Computed values

## MnK$_2$I$_5$Br (I4mm)
PBEsol+DMFT results
highest long-lived on-site d-electron moment in the paramagnetic (PM) phase: 3.732 μ_B
highest instantaneous on-site magnetic moment of the d electrons: 3.902 μ_B

## PdTi$_2$Si$_2$ (P4/mbm)
HSE results
density of states within about 0.2 eV of the Fermi energy: 0.330 states/eV per atom

## Al$_4$Cu$_3$Rh (P4/mmm)
MACE-MPA-0 (machine-learned potential) results
frequency of the lowest Γ-point optical mode (negative values denote imaginary frequencies): 84.45 cm-1

## AlCd$_2$LiSe$_4$ (I$\bar{4}$2m)
PET-MAD-S 1.6 (machine-learned potential) results
E$_f$: -1.02 eV per atom

## ZrY$_2$MgN$_4$ (I$\bar{4}$2m)
GGA-PBEsol results
frequency of the lowest Γ-point optical mode (negative values denote imaginary frequencies): 171.6 cm-1
mean clamped-ion dielectric constant: 6.550
static refractive index n(0) averaged over directions: 2.559
refractive index difference n$_e$ − n$_o$: 0.053

## Nb$_2$S (P4/nmm), +1% strain applied along the [110] axis
rVV10 results
remark: without LO-TO splitting
top zone-centre optical mode: 300 cm-1

## SnNi$_2$MnN (P4/mmm)
r2SCAN+rVV10 results
volume per atom: 11.9 Å³ per atom

## Al$_2$Co$_3$V (P4/mmm)
mBEEF results
total magnetic moment per atom: 0.40 μ_B/atom